low-density amorphous SiO2 network, one Xe atom, single-cell bottleneck in a ring containing 9 silicon and 9 oxygen atoms, center-to-nearest-atom distance 2.69 Å in the pristine glass, closest approach 3.06 Å between Xe and O; PBE0-D3(BJ) on r2SCAN+rVV10 geometries (remark: not checked against measurements; the glass is a bond-switching model; the top is approximate, as no saddle converged); energy barrier for permeation from the gas phase to the highest saddle point on the most favourable path through the glass: 0.28 eV; overall diffusion barrier along the optimal minimum-energy path (MEP) through the glass, referenced to the lowest-energy site: 0.67 eV
Mo5Si3 [I4/mcm], Si on Mo's site paired with one Mo vacancy; DFT-r2SCAN (remark: not checked against measurements); activation volume of migration along the c axis: 0.6 Å^3; Vineyard attempt frequency along c: 14 THz; modulus of the saddle-point imaginary phonon frequency for c-axis migration: 2.6 THz
Hf0.5Zr0.5O2 (polar orthorhombic, Pca2_1) co-doped with Y on 6.25% and Ti on 3.12% of cation sites, with charge-compensating vacancies on 1.56% of the O sublattice, stress-free, Zr15Hf14Y2TiO63 SQS supercell, one configuration; r2SCAN+rVV10; unit-cell volume per cation site: 33.79 Å^3; mean displacement of the anions along the polar axis from the cubic fluorite positions: 0.264 angstrom
elementary step Pt(CH2CHCH2)* → Pt* + CH2CHCH2* on the Si termination of PtSi(011) (cell with b < a < c); RPBE//rev-vdW-DF2 (remark: this method puts whole depositions too far uphill); reaction energy with each species adsorbed separately: 0.40 eV
amorphous oxide with a metal composition of In:Ga:Zn = 3:2:1, Ga atom (bonded to 4 O; 3.86 Å from the defect) at an O vacancy (charge +2; the missing O was bonded to 2 In and 1 Ga; nearest metals In at 2.0 Å, In at 2.4 Å, Ga at 2.6 Å, Ga at 3.0 Å and Ga at 3.4 Å); DFT-r2SCAN (remark: not checked against measurements; a learned potential made the glass; without the cell's charged background, about 0.2 eV higher per unit of positive charge; with the core hole its sign may differ); initial-state contribution to the Ga 1s binding energy shift from the average over Ga atoms in the defect-free film: -0.04 eV; initial-state chemical shift of the Ga 1s XPS binding energy from the same atom's defect-free value: -0.01 eV
pristine TiN(100), bis(ethylcyclopentadienyl)ruthenium adsorbed on a full inhibitor layer of HCOOH (bound by HCOOH → CHO2* + ½ H2; 5.6 per nm²), less one molecule per cell,, surface cell area 1.78 nm²; optB88-vdW//r2SCAN+rVV10 (remark: not checked against measurements); non-dissociative adsorption energy (negative if bound): -1.09 eV
Ba3Al2Ge2 [No. 71], r2SCAN-optimized geometry with lattice parameters a < b < c; r2SCAN with spin–orbit coupling + Boltzmann transport with a constant mean free path (remark: the same calculation in r2SCAN missed its lab check; a component's sign depends on the scattering that is assumed; so anisotropic that a polycrystal's value can lie far from the mean); 295 K ordinary Hall coeff. (low field, B along a, − for electrons, + for holes): 28.7 ×10⁻¹⁰ m³/C; low-field Hall coefficient R_0 for H ∥ b at T = 295 K: -17.5 ×10⁻¹⁰ m³/C; initial slope dρ_H/dB of the ordinary Hall resistivity at 295 K for B ∥ c (negative if electron-like): -1.13 ×10⁻¹⁰ m³/C; directional mean of the ordinary Hall coefficient for ω_cτ ≪ 1 at 295 K (R_H < 0 for electrons): 3.37 ×10⁻¹⁰ m³/C
perovskite-type CaTiO3 in which tantalum replaces 1 of the titanium atoms and nitrogen replaces 1 of the oxygen atoms in 8 formula units, most stable configuration found, fully relaxed cell, P1 symmetry; r2SCAN+rVV10 (remark: not checked against measurements); ECoN(Ti): 5.9; maximum Ti displacement from the ideal position: 0.08 angstrom; average Ta bond length: 1.989 angstrom; min. Ta bond length: 1.930 angstrom; ECoN(Ta): 5.9; maximum Ta displacement from the ideal position: 0.06 angstrom
model 3 of the polar SiO2/4H-SiC interfaces, mean line of the regular Si atoms inside the amorphous SiO2 in a stack; r2SCAN ΔSCF on HSE06 geometries (remark: one small model of the interface; the frozen core made Si's shifts 12% too large in test molecules; includes this model's interface dipole); Si 2p BE shift (reference: mean peak position inside the 4H-SiC): 2.94 eV
Ga2O3 in the amorphous state, H atom (neighbours Ga at 1.60 Å (which has 4 O), Ga at 1.81 Å (3 O); nearest O at 2.38 and 2.58 Å; H at 2.22 Å) at an O vacancy holding two H (charge 0; as two H on metals; the missing O was bonded to 3 Ga; nearest metals Ga at 1.6 Å, Ga at 1.8 Å, Ga at 2.7 Å, Ga at 2.8 Å and Ga at 3.4 Å); LAK on r2SCAN geometries (remark: such values missed their lab check, which had only other elements; a learned potential made the glass); ²H NMR quadrupolar coupling parameter C_Q: 0.092 MHz; quadrupolar asymmetry: 0.13
diamond (C), Si interstitial defect (Si_i), neutral defect with 2 unpaired electrons, concentration 1 × 10²⁰ cm⁻³, T = 300 K, RTA; PBEsol (partly with r2SCAN force constants) + T-matrix and Boltzmann transport (remark: the same calculation in r2SCAN missed its lab check; leaves out scattering by the defect's spin or reorientation; from a small supercell, whose images affect the defect strongly); phonon frequency f_50 at 50% of the accumulated κ_ph: 4.8 THz; MFP at the 50% point of the phonon thermal conductivity accumulation function: 2000 nm
Si3N4 on Si(111), N atom (bonded to 1 H at 1.01 Å and 2 Si at 1.70 to 1.75 Å; 4.6 Å into the amorphous Si3N4 from the interface) in a stack; r2SCAN ΔSCF on HSE06 geometries (remark: atoms' shifts narrowly missed their lab check; one small model of the interface); N 1s binding energy shift relative to the average inside the amorphous Si3N4: 0.37 eV